formula & space group & functional & remark & total magnetic moment per atom [μ_B/atom] \\
\hline
W2Re3Co3B4 & Pm & PBE & - & 0.00 \\
LiMn(CO3)2 & P-1 & r²SCAN+U & the magnetic order is undecided & 0.00 \\